At the r²SCAN+rVV10 level, NaCu2TaSe4 (space group P-42m) shows a principal EFG component Vzz at the Na site of -1.04 ×10²¹ V/m², a η of the EFG at Na of 0.00, an absolute value of the nuclear quadrupole coupling constant of sodium of 2.63 MHz, a max. NQR freq. (Na) of 1.31 MHz, a principal EFG component Vzz at the Cu site of -1.24 ×10²¹ V/m² and a η of the EFG at Cu of 0.76.
According to r²SCAN, PdAu2Zn7 (space group P3m1) has a principal EFG component Vzz at the Pd site of 3.82 ×10²¹ V/m², a η of the EFG at Pd of 0.00, an absolute value of the nuclear quadrupole coupling constant of palladium of 61.0 MHz and a max. NQR freq. (Pd) of 18.3 MHz.